First-principles data

Formula & Symmetry & Theory & Result \\
\hline
Sr2CoGe & R3m & hybrid DFT (HSE06) & V/N 31 Å3/atom \\
rhombohedral Cu$_3$Co$_2$Mo$_3$ & R32 & RPA@r2SCAN & formation energy 0.4 eV per atom \\